First-principles data

Within DFT-HSE06, the (10-10) surface of Y3Ag2Al (space group P-3m1) (4.4 Å film) is found to have a workfunction of 2.94 eV.

the orthorhombic La3 Sb2 Sn1 (010) surface (space group Immm, #71) (film 9.7 angstroms in thickness) was studied in DFT-r2SCAN, where its workfunction equals 4.03 eV.

A (100)-oriented film of In3 Zr1 (about 11 Å thick, with magnesium in place of the outermost indium) was studied in DFT-PBEsol, where its workfunction equals 3.82 eV.

Within DFT-HSE06, the (11-20) surface of RuIrPd (space group P3m1) (4.1 Å film) is found to have a workfunction of 4.52 eV.

Within DFT-PBEsol, the orthorhombic As4 B2 In3 P1 (100) surface (space group Imm2, #44) (film 5.7 angstroms in thickness) is found to have a workfunction of 4.73 eV.

The (100) surface of RhNiP (space group P4/nmm) (8.7 Å film) was studied in BEEF-vdW, where its workfunction equals 5.19 eV.

Within PBEsol+D3, the (110) surface of BaB6 (space group Pm-3m) (9.0 Å film) is found to have a workfunction of 4.59 eV. In experiments on BaB6 (Pm-3m), the work function is 3.4 eV (thermionic emission).

the monoclinic O4 Ru1 Ti1 (001) surface (space group P21/c, #14) (film 4.9 angstroms in thickness) was studied in DFT-r2SCAN, where its workfunction equals 5.81 eV.

Within HSE06+D3(BJ), a two-dimensional structure of tetragonal ruthenium monosulfide (space group P4/nmm, #129) (number of layers: 2) is found to have a workfunction of 4.87 eV.

the monoclinic Nb2 Ta9 (100) surface (space group C2/m, #12) (film 7.7 angstroms in thickness) was studied in rev-vdW-DF2, where its workfunction equals 4.16 eV.

the orthorhombic Ca1 Cu1 O2 (001) surface (space group Cmcm, #63) (film 5.7 angstroms in thickness) was studied in DFT-r2SCAN, where its workfunction equals 3.63 eV.

the tetragonal Cr1 Mo1 Ta4 (110) surface (space group P4/mmm, #123) (film 6.7 angstroms in thickness) was studied in DFT-r2SCAN, where its workfunction equals 4.72 eV.

Within optB88-vdW, the hexagonal Ca6 Ge1 Pd2 (10-10) surface (space group P-62m, #189) (film 20.1 angstroms in thickness) is found to have a workfunction of 2.53 eV.

Within DFT-r2SCAN, the tetragonal Cr1 N5 Nb4 (100) surface (space group I4/m, #87) (film 3.4 angstroms in thickness) is found to have a workfunction of 2.94 eV.

the hexagonal Ge1 Hf3 Si2 Ti3 (10-10) surface (space group P-62m, #189) (film 12.1 angstroms in thickness) was studied in DFT-HSE06, where its workfunction equals 3.85 eV.

Within r2SCAN+SOC, the orthorhombic In2 Ti1 (100) surface (space group Cmmm, #65) (film 6.3 angstroms in thickness) is found to have a workfunction of 4.16 eV.

Within DFT-HSE06, the cubic Al1 Co1 Cu1 Ru1 (110) surface (space group F-43m, #216) (film 8.2 angstroms in thickness) (remark: doubtful) is found to have a workfunction of 4.39 eV.

Within DFT-HSE06, the hexagonal As1 Mn1 Nb1 (10-10) surface (space group P-62m, #189) (film 5.6 angstroms in thickness) (remark: not the ground state) is found to have a workfunction of 3.92 eV.

A (010)-oriented film of Ca2 P1 Pt1 (approximately 9 Å thick, indexed in the unit cell of the ordered structure) was studied in vdW-DF3-opt1, where its workfunction equals 3.16 eV.

the hexagonal UPt3 (0001) surface (film 9.9 angstroms in thickness) was studied in PBEsol+SOC (remark: doubtful), where its workfunction equals 4.46 eV.

Within vdW-DF2, the tetragonal Co1 Ni2 Pd1 (110) surface (space group P4/mmm, #123) (film 3.6 angstroms in thickness) is found to have a workfunction of 5.28 eV.

The (11-20) surface of In6Sn (space group R-3) (14.0 Å film) was studied in DFT-r2SCAN, where its workfunction equals 3.97 eV.

Within DFT-PBEsol, a (11-20)-oriented film of Pt1 Te1 Y2 (slab thickness of about 10 Å, indexed in the ordered cell, Pt atoms nearest the surface replaced with Pd) is found to have a workfunction of 3.45 eV.

A (001)-oriented film of Co1 Fe2 (parent-cubic {110} orientation, thickness of about 12 Å, with replacement of the outermost iron by manganese) was studied in DFT-PBEsol, where its workfunction equals 4.81 eV.